According to r2SCAN+rVV10, Cs₂Pr₂ZrSe₆ (space group #12) has an energy spacing of the two uppermost valence bands of 0.00 eV. According to r2SCAN+rVV10, BaGaSbS₄ (space group #11) has an electric field gradient V_zz at Ba of 5.85 ×10²¹ V/m², a quadrupole asymmetry parameter for barium of 0.77, a Ba quadrupolar coupling constant C_Q (absolute value) of 33.4 MHz, a max. NQR freq. (Ba) of 18.2 MHz, an electric field gradient V_zz at Ga of -4.87 ×10²¹ V/m² and a quadrupole asymmetry parameter for gallium of 0.13. At the r²SCAN level, TmRuGa₃ (space group #221) shows an ω_p of 3.71 eV, a Fermi velocity v_F (rms) of 5.36 ×10⁵ m/s and a product of resistivity and mean free path of 20.4 ×10⁻¹⁶ Ω m². At the r2SCAN+U level, BaSrInWO₆ (space group #15) shows a calculated E_g (direct) of 1.60 eV and a calculated band gap with SOC of 1.58 eV. At the r2SCAN+rVV10 shifted to the HSE06 gap level, C7H16N8O4S2 (space group C2) shows a refractive index along the b axis at 589 nm of 1.65, a 589 nm refractive index along an indicatrix axis inclined at 16° to a of 1.84 and a refractive index at 589 nm at 46° to the c axis of 1.88. According to r²SCAN, La2CuN (space group Cmcm) has a number of 2p electrons per nitrogen atom in filled states of 3.9 and an E_F-referenced center of mass of the occupied N 2p partial DOS of -2.97 eV. According to r²SCAN, La2MoN3 (space group Immm) has a number of 5d electrons per lanthanum atom in filled states of 1.5, an E_F-referenced center of mass of the occupied La 5d partial DOS of -3.13 eV, a number of 4f electrons per lanthanum atom in filled states of 0.2, an E_F-referenced center of mass of the occupied La 4f partial DOS of -2.47 eV, a number of 4d electrons per molybdenum atom in filled states of 4.2 and an E_F-referenced center of mass of the occupied Mo 4d partial DOS of -3.37 eV. According to r²SCAN, Pt₂Sn (space group #139) has an ω_p of 7.56 eV, a Fermi velocity v_F (rms) of 11.3 ×10⁵ m/s, a product of resistivity and mean free path of 9.90 ×10⁻¹⁶ Ω m², a ħω_p,min of 6.95 eV, an ω_p,max of 8.64 eV and a figure of merit ρλ along the optimal transport axis of 7.86 ×10⁻¹⁶ Ω m².